Q: What does PBEsol give for In4GeS3 in #139 (uniaxial strain ∥ [100]: -1%)?
A: The density of states within about 0.2 eV of the Fermi energy is 0.255 states/eV per atom, the ΔE vs. the undeformed cell is 0.560 meV per atom and the uniaxial stress σ (positive in tension) is -1.008 GPa.